Sr4HfO6 (10-11) surface [R-3c, #167], top layer Sr, then O, from the bulk band edges / r2SCAN / E_vac − E_VBM: 4.42 eV
8H-carborundum (10-10) surface [P63mc, #186], top layer a half-occupied layer of Si2C2, then Si3C3, from the bulk band edges / HSE06 / E_vac − E_VBM: 6.42 eV; vs experimental value: SiC (cubic, F-43m): ionisation energy 7 eV (photoemission threshold)